| Crystal | Symmetry | System | Method | Workfunction [eV] |
|---|---|---|---|---|
| BaCu3Se3 | Immm | (010) surface | r²SCAN | 5.3 |
| AuCu3-type In3Y | - | (221) surface plane | r²SCAN | 3.9 |
| ZrHf4C4 | P-1 | (1-20) surface plane | r²SCAN | 3.5 |
| NiZr2P | P21/m | (100) surface plane, without spin polarization | r²SCAN | 4.0 |